Computed values

* Rb6MnInO6 (space group P21), (11-1) surface: r2SCAN (remark: may be polar) γ_surf 0.34 J/m^2
* TlLaSe2 (space group R-3m), (0001) surface, another cut: r2SCAN+rVV10 (remark: may be polar) γ_surf 0.80 J/m^2